Task: estimate the LAK result for HfVP [Pnma] (r2SCAN structure, axes b < a < c).
Answer: specific Sharvin conductance, (111) plane 0.305 ×10¹⁵ S/m²

Q: What does GGA-PBEsol give for La3Pt4 [R-3] (at the r2SCAN equilibrium geometry)?
A: The specific Sharvin conductance, (0001) plane is 0.321 ×10¹⁵ S/m², the specific Sharvin conductance, (10-10) plane is 0.220 ×10¹⁵ S/m², the specific Sharvin conductance, (11-20) plane is 0.218 ×10¹⁵ S/m² and the specific Sharvin conductance, (10-11) plane is 0.302 ×10¹⁵ S/m².

Q: What does GGA-PBEsol give for ScSn2 [I4_1/amd] (at the r2SCAN equilibrium geometry)?
A: The specific Sharvin conductance, (001) plane is 0.290 ×10¹⁵ S/m², the specific Sharvin conductance, (100) plane is 0.524 ×10¹⁵ S/m², the specific Sharvin conductance, (110) plane is 0.509 ×10¹⁵ S/m², the specific Sharvin conductance, (101) plane is 0.522 ×10¹⁵ S/m² and the specific Sharvin conductance, (111) plane is 0.508 ×10¹⁵ S/m².

Q: What does r²SCAN give for Cu3Sn [P6_3/mmc] (at the r2SCAN equilibrium geometry)?
A: The specific Sharvin conductance, (0001) plane is 0.718 ×10¹⁵ S/m², the specific Sharvin conductance, (10-10) plane is 0.741 ×10¹⁵ S/m², the specific Sharvin conductance, (11-20) plane is 0.761 ×10¹⁵ S/m² and the specific Sharvin conductance, (10-11) plane is 0.771 ×10¹⁵ S/m².